Calculated properties

Calculations on adsorbed HfH(NH)Cl on Hf/N-terminated HfN(100) with optB88-vdW//rev-vdW-DF2 (remark: the same calculation in rev-vdW-DF2 missed its lab check) yield a formation energy referenced to solid Hf and gas-phase HCl, NH₃ and H₂ of -4.49 eV.
With r2SCAN+rVV10, we obtain for a surface O atom (bonded to Si, and to Sb of the adsorbate; 0.3 Å below the adsorbate-free surface's top heavy atom) beside the adsorbed product of the step O-Sb(OEt)2* + H2O → O-Sb(OH)(OEt)* + EtOH (earlier: Sb(OEt)3 binds at O-H and loses OEt as EtOH) on hydroxylated α-cristobalite SiO₂(101) (single silanols, 4.9 OH/nm²) (coverage 0.61 per nm²) (remark: the product may have lower forms) a bond length d(O-Si) of 1.61 Å and a distance from surface O to the bonded Sb atom of the adsorbate of 1.93 Å.
Calculations on Fe on Sn's site in rutile SnO2 (P42/mnm) (net spin 3 μB at charge +1 and 4 μB at charge 0) with HSE06 + one-dimensional multiphonon theory (remark: a lower electronic state was found; from an extrapolated curve; other routes probably dominate; such values missed their lab check badly, and real capture can be far faster) yield a direct multiphonon-emission cross section for conduction-band electron capture at 300 K, q = +1 of 3.1e-19 cm², a direct multiphonon-emission cross section for conduction-band electron capture at 150 K, q = +1 of 1.5e-19 cm², a direct multiphonon-emission cross section for conduction-band electron capture at 450 K, q = +1 of 1e-18 cm², a nonradiative electron capture coefficient at 300 K, direct multiphonon emission, for a center initially in charge state +1 of 7.7e-12 cm³/s and a thermal activation energy of σn near 300 K, electron capture at q = +1 of 0.06 eV.
Calculations on ZrAl₃ (zirconium trialuminide) (I4/mmm) (D023 structure, in shear on (001) along [110], other stresses relaxed) with r2SCAN yield a relative change in shear-plane spacing at 19.2% shear strain of 2.1 %, a relative change in shear-plane spacing at 21% shear strain of 2.2 % and a relative change in shear-plane spacing at 24.5% shear strain of 2.5 %.
With HSE06 on r2SCAN+rVV10 geometries, we obtain for AlN:Ca,Hf (8.33 and 8.33 cat%, respectively), layered hexagonal structure with the layers fixed flat (clamped to the wurtzite phase's (0001) plane at -2% biaxial strain, one quasi-random Al40Ca4Hf4N48 cell) (remark: this method missed its lab check) a computed E_gap (counting any defect levels) of 3.15 eV.
Calculations on Ti_Hf-Mg_Hf in HfZrO₄ (HZO) (Pc) (polar orthorhombic phase, Hf and Zr in alternate (001) planes, charge -1, spin 1/2, about C1 symmetry) with PBEsol on HSE06 geometries (remark: this charge is never the stable one) yield a combined contribution of all hafnium atoms to the net spin magnetisation of -0.01 electrons, a combined contribution of all magnesium atoms to the net spin magnetisation of 0.00 electrons, a combined contribution of all oxygen atoms to the net spin magnetisation of 1.03 electrons, a combined contribution of all titanium atoms to the net spin magnetisation of 0.00 electrons and a combined contribution of all zirconium atoms to the net spin magnetisation of -0.02 electrons.
With PBEsol, we obtain for the band of the Mo-O stretch of O bonded to two Al and Mo (mixed with the Al-O stretch of OH bonded to two Al; Al-O stretch of O bonded to two Al and Mo; one mode per cell) at the reacting site after the step O-H* + MoOCl4 → O-MoOCl3* + HCl on hydroxylated α-Al₂O₃(0001) with a bridging OH density of 15.3 nm⁻² (1.4 nm² cell) (remark: the product may have lower forms) a bond length averaged over the stretching bonds of 1.879 Å.
With r2SCAN, we obtain for a Zn atom (bonded to 4 O; 3.04 Å from the defect) at interstitial H (charge -1; as H on metal; nearest metals Zn at 1.6 Å, Zn at 1.8 Å, Zn at 3.0 Å, Zn at 3.0 Å and Zn at 3.2 Å) in amorphous Ga-Zn oxide (Ga:Zn = 1:5) (remark: not checked against measurements; a learned potential made the glass; usually not the lowest form at this charge; without the cell's charged background, about 0.2 eV higher per unit of positive charge; with the core hole its sign may differ) an initial-state contribution to the Zn 1s binding energy shift from the average over Zn atoms in the defect-free film of -0.35 eV and an initial-state contribution to the Zn 1s binding energy shift, referenced to the same atom with no defect present of -0.15 eV.
With binary-encounter-Bethe (BEB) theory on G0W0 levels//ωB97X-D3(BJ), we obtain for gaseous InMe3(NCMe) (name: (acetonitrile)trimethylindium) (remark: not checked against measurements) a Maxwellian electron-impact ionization rate coefficient at Te = 2 eV of 8.5e-16 m³/s, a Maxwellian electron-impact ionization rate coefficient at Te = 3 eV of 5.7e-15 m³/s, a Maxwellian electron-impact ionization rate coefficient at Te = 5 eV of 3.3e-14 m³/s and a Maxwellian electron-impact ionization rate coefficient at Te = 10 eV of 1.6e-13 m³/s.
Calculations on the recoil ejection of Mo from the surface of clean Mo(100) + 5.1 S/nm² (kick along the outward normal to the Mo atom, which has 9 Mo-Mo and 2 Mo-S bonds to the surface and lies 1.06 Å below the highest atom, 0.79 nm² cell at 0 K) with RPBE on r2SCAN geometries (remark: the same calculation in r2SCAN missed its lab check on differences between elements' cohesive energies) yield an unrelaxed binding energy of Mo (cost of removal as a neutral atom, all atoms fixed) of 6.24 eV.
With r2SCAN+rVV10, we obtain for the etch step (*Si)2(*SiH)SiBr + HBr(g) → (*Si)(*SiH)SiBr2 + *SiH (HBr breaking the Si-Si back bond) on H/Si(100)-(2×1) with H-Si-Si-H dimers (1.18 nm² cell) (remark: not checked against measurements) an adsorption energy ΔE_ads of the unreacted species (more negative = more strongly bound) of -0.18 eV and a reaction energy from separated reactants to product of -0.06 eV.
With r2SCAN on HSE06 geometries, we obtain for Si_Hf-Nb_Hf in baddeleyite-type hafnium oxide (charge 0, spin 1/2, about C1 symmetry, nucleus: O with 1 Nb at 2.01 Å and 2 Hf at 2.15 to 2.18 Å, 2.01 Å from the atom with the most spin) (remark: in a test radical the isotropic part was over 25% off the all-electron value) an a_iso(¹⁷O) of 1.07 MHz and an anisotropic part b of the ¹⁷O hyperfine interaction (A∥ = a_iso + 2b) of -3.10 MHz.
Calculations on N on Si's site near the interface of pseudomorphic Si0.75Ge0.25 on Si(001) (7.2 Å into the Si from interface 1, at a site bonded to 4 Si) with TASK (remark: one site in one model; the same calculation in HSE06 missed its lab check) yield an energy of the 0/-1 transition level relative to the valence-band edge of Si₀.₇₅Ge₀.₂₅ of 0.53 eV.
With r2SCAN on HSE06 geometries, we obtain for Ge on La's site next to a vacancy of La in hexagonal La2O3 (P-3m1) (charge -1, spin 1/2, about C1 symmetry, nucleus: La with 7 O at 2.28 to 2.88 Å, 2.88 Å from the atom with the most spin) (remark: this charge is never the stable one; the isotropic part lacks core polarization) a ¹³⁹La isotropic hyperfine coupling constant of -14.7 MHz and a b(¹³⁹La) (A∥ = a_iso + 2b) of 0.41 MHz.
With RPBE on r2SCAN+rVV10 geometries, we obtain for the short-circuited Zr(0001)/Pca2_1-Hf₀.₅Zr₀.₅O₂(001)/Zr(0001) heterostructure (8 cation planes thick, ordered alloy, hcp Zr strained to fit the film, abrupt single-domain model, polarization counted from cubic fluorite) (remark: not checked against measurements; the electrode is strained by up to 6.6%; an electrode reconstructed) an E⊥ in the film (normal to the film plane, negative if opposing P) of 3.3 MV/cm.
Calculations on the reaction CuI(g) → Cu(s) + 1/2 I2(g) with ωB97M(2) with measured sublimation enthalpies (remark: the same calculation in ωB97M-V missed its lab check) yield a 298 K reaction enthalpy of -1.34 eV.